Calculated properties

tetragonal Ta2NbRu (P4/mmm) by r²SCAN => mean Bader effective charge Q_B of Ta 0.54 e, mean Bader effective charge Q_B of Nb 0.18 e, mean Bader effective charge Q_B of Ru -1.27 e
orthorhombic C10H4F2O2S (Pnma) by r²SCAN+rVV10 => average Bader volume of C 9.5 Å3, average Bader volume of H 6.1 Å3, average Bader volume of O 14.2 Å3, average Bader volume of S 24.5 Å3, average Bader volume of F 16.1 Å3
monoclinic CsBaSbSe4 (P2_1/m) by r²SCAN+rVV10 => enthalpy of formation -1.20 eV atom⁻¹
tetragonal ScZn2Ga (P4/mmm) by r²SCAN => calculated band gap E_g 0.00 eV
Rb (Im-3m) by r²SCAN (remark: metallic, and in good metals electrons carry most of the heat) => κ_e (Wiedemann–Franz, 300 K) 150 W/(m K), bulk/shear modulus ratio 2.81, longitudinal wave velocity 1.61 km s⁻¹, transverse elastic wave velocity v_t 0.79 km s⁻¹, average sound velocity 0.89 km s⁻¹, Debye temperature θ_D 58 K, κ_min 0.09 W/(m K); vs experiment: longitudinal speed of sound = 1.43 km/s (298 K), transverse speed of sound = 770 m/s (bcc), Debye temperature = 56 K (bcc, low-temperature value)
HfNiSi3 (Cmmm) by r²SCAN => mean Bader effective charge Q_B of Hf 1.66 e, mean Bader effective charge Q_B of Ni -1.42 e, mean Bader effective charge Q_B of Si -0.08 e
orthorhombic EuSbO2Br (Cmcm) by r²SCAN => europium electric field gradient (V_zz) 5.23 ×10²¹ V/m², η_Q(Eu) 0.19, abs(C_Q) for Eu 114 MHz, highest pure quadrupole resonance frequency of europium 34.0 MHz, antimony electric field gradient (V_zz) -28.3 ×10²¹ V/m², η_Q(Sb) 0.19
tetragonal Ba2Pd3CuGe4 (P-4m2) by r²SCAN => optical dielectric constant (real part, 633 nm) -10, optical dielectric constant (imaginary part, 633 nm) 12
monoclinic TiNbTe4 (C2/m) by r²SCAN+rVV10 => electron occupation of the 3d subshell per titanium atom 2.9, mean energy of the filled titanium 3d states measured from the Fermi level -2.31 eV, electron occupation of the 4d subshell per niobium atom 4.3, mean energy of the filled niobium 4d states measured from the Fermi level -2.75 eV, electron occupation of the 5s subshell per tellurium atom 1.8, mean energy of the filled tellurium 5s states measured from the Fermi level -11.41 eV
trigonal AgAuF6 (P312) by r²SCAN => V/N 14.7 Å³/atom
tetragonal LaSnOTe2 (P4/nmm) by r²SCAN+rVV10 => enthalpy of formation -1.75 eV atom⁻¹
monoclinic Rb2BaNpS4 (P2/m) by HSE => calculated band gap E_g 2.20 eV
rhombohedral SrMgAu4Zn2 (R-3m) by r²SCAN => unscreened Drude plasma frequency ħω_p 6.02 eV, minimum principal-axis bare plasma energy ħω_p,min 3.65 eV, lowest plasmon frequency 7.67 eV, LSPR quality factor −ε′/ε″ (λ = 633 nm) 1.3, solar absorptance at zero transmittance 25 %, light transmittance τ_v of a 10 nm layer 33 %
monoclinic Ag5RhBr12 (C2/m) by r²SCAN+rVV10 => average Bader volume of Ag 18.1 Å3, average Bader volume of Rh 14.4 Å3, average Bader volume of Br 30.7 Å3
Li2Nb2SeS3 (P3m1) by r²SCAN shifted to the HSE06 gap => zero-frequency electronic refractive index 3.40, electronic dielectric constant 11.6, index of refraction at 589 nm 4.47, birefringence Δn at long wavelengths 0.794, birefringence at 589 nm 1.746, photon energy hν at the 1 per micron onset of direct absorption 1.78 eV
Cs7Fe4Te8 (Cc) by r²SCAN+rVV10 => size of the spin moment per iron atom with spin-orbit interaction included 3.25 Bohr magnetons
trigonal ZnSnWO6 (P-31c) by r²SCAN => incompressibility K 200 GPa
hexagonal Ti2Si (P6_3/mmc) by r²SCAN => worst-axis ρ_0λ 227 ×10⁻¹⁶ Ω m²
BaBi2B4O10 (P21/c) by r²SCAN => energy above the convex hull 0.0 meV per atom, cohesive energy 5.91 eV atom⁻¹, mass density 6.37 g/cm^3, formation energy with SOC -2.334 eV atom⁻¹
rhombohedral SrZn(SeO4)2 (R-3) by r²SCAN with spin–orbit coupling => SOC-induced valence-band spin splitting 0.00 meV, α (VB spin splitting) 0.00 eV Å, spin splitting Δ_CB 0.00 meV, conduction-band spin-splitting coefficient α 0.00 eV Å
trigonal TlGdMo2O8 (P-3m1) by r²SCAN shifted to the HSE06 gap => zero-frequency electronic refractive index 1.89, electronic dielectric constant 3.59, index of refraction at 589 nm 1.94, birefringence Δn at long wavelengths 0.040, birefringence at 589 nm 0.039, V-number 27
monoclinic La3Cr4AmO12 (Pm) by r²SCAN+U => nearest-neighbour bond length d(Cr–O) 1.97 Å, nearest-neighbour bond length d(Am–O) 2.36 Å, nearest-neighbour bond length d(La–O) 2.42 Å
cubic CuCo4AlSe8 (F-43m) by r²SCAN => pressure coefficient of the band gap dE_g/dP -14.7 meV/GPa, calculated bandgap volume deformation potential α_V 1.44 eV, calculated rate of change of the minimum vertical gap with the natural logarithm of volume -0.87 eV, incompressibility K 97.8 GPa
monoclinic Tb(NO3)3 (P2_1/c) by r²SCAN+rVV10 shifted to the HSE06 gap (remark: 4f levels left out) => photon energy hν at the 1 per micron onset of direct absorption 5.54 eV, calculated absorption threshold measured from the band-gap energy 0.19 eV, photon energy hν at the 10 per micron onset of direct absorption 5.93 eV, direct absorption coefficient at 589 nm 0.00 per μm, photovoltaic efficiency limit of a 0.5 μm film from direct optical transitions 0.0 %
monoclinic C6H10S2 (P2_1/c) by r²SCAN+rVV10 => mean Bader effective charge Q_B of C -0.08 e, mean Bader effective charge Q_B of H 0.06 e, mean Bader effective charge Q_B of S -0.05 e
monoclinic Y6Sn2SbTe3 (C2/m) by r²SCAN+rVV10 => spectral extent of optical hyperbolicity 0.00 eV, mean imaginary part of the interband dielectric function from 800 to 2500 nm 7.0
KMnPuCl6 (P-31c) by r²SCAN+U+rVV10 => enthalpy of formation -2.10 eV atom⁻¹
hexagonal Y3FeAlS7 (P6_3) by r²SCAN => mean Fe spin moment together with the spin it induces in its surroundings 3.88 Bohr magnetons
monoclinic C4H4MnN8O2 (P2_1/c) by r²SCAN+rVV10 => stiffness coefficient c11 32.6 GPa, stiffness coefficient c12 19.2 GPa, stiffness coefficient c13 19.5 GPa, stiffness coefficient c22 64.7 GPa, stiffness coefficient c23 20.0 GPa, stiffness coefficient c33 47.3 GPa
monoclinic YNi3ZnAl (P2/m) by r²SCAN => nearest-neighbour bond length d(Ni–Al) 2.45 Å, Ni–Ni nearest-neighbor distance 2.45 Å, nearest-neighbour bond length d(Ni–Zn) 2.51 Å, nearest-neighbour bond length d(Y–Ni) 2.86 Å
tetragonal Zr5Zn4In (P4/mmm) by r²SCAN => indium electric field gradient (V_zz) -8.54 ×10²¹ V/m², η_Q(In) 0.00, abs(C_Q) for In 159 MHz, highest pure quadrupole resonance frequency of indium 26.6 MHz
TbWC2 (Pnma) by r²SCAN => V/N 13.1 Å³/atom